DFT results

When a Ga atom (bonded to 4 O at 1.84 to 1.89 Å) (the lower in coupling of 2 such) in non-crystalline InGaZnO$_{4}$ formed by cooling at 270 kelvin per picosecond (no defects, quench #1) is calculated with HSE06 on r2SCAN geometries (remark: such values missed their lab check; a learned potential made the glass), the quadrupole coupling C_Q of ⁷¹Ga is -16.5 MHz.